Computed values

Calculations on HfVSiGe in Pmm2 (+3.6% biaxial strain in the (001) plane) with PET-MAD-S 1.6 (machine-learned potential) (remark: doubtful: it relaxed to a cell whose proportions differ from the given one's by over 8%) yield a strain energy of 12.08 meV/atom and an average in-plane stress (tensile positive) of 3.798 GPa. With rigid-ion Morse (force field), we obtain for rhombohedral MgZnO2 in R-3m (+1.2% shear strain between [11-20] and [1-100]) a strain energy of 0.450 meV/atom and a shear stress σs of 1.292 GPa. With PBEsol, we obtain for tetragonal Mg2SnSiN4 in I-4 (+3% biaxial strain in the (001) plane, other dimensions held) a strain energy of 20.71 meV/atom and an average in-plane stress (tensile positive) of 8.694 GPa. With PET-OMAD-S (machine-learned potential), we obtain for monoclinic SnGeTe2 in Cm (-1.5% biaxial strain in the (100) plane) a strain energy of 2.330 meV/atom and an average in-plane stress (tensile positive) of -0.832 GPa. Calculations on gahnite (ZnAl2O4) (+2.25% uniaxial strain along [111], other dimensions held) with SevenNet-l3i5 (machine-learned potential) yield a strain energy of 5.525 meV/atom and a uniaxial stress (tension positive) of 7.952 GPa. Calculations on tetragonal BaFe2As2 (+3% biaxial strain in the (001) plane) with PET-OMAD-S (machine-learned potential) yield a strain energy of 14.21 meV/atom and an average in-plane stress (tensile positive) of 3.735 GPa. With PBEsol, we obtain for tetragonal AlPO4 in I-4 (-1.5% biaxial strain in the (001) plane) a strain energy of 0.718 meV/atom and an average in-plane stress (tensile positive) of -0.489 GPa. Calculations on a nanosheet of GeSnS2Se2 (-2.4% biaxial strain in its plane) with PET-OMAD-S (machine-learned potential) yield a strain energy of 13.34 meV/atom and a mean in-plane stress (σxx + σyy)/2 (negative in compression) of -2.474 N/m.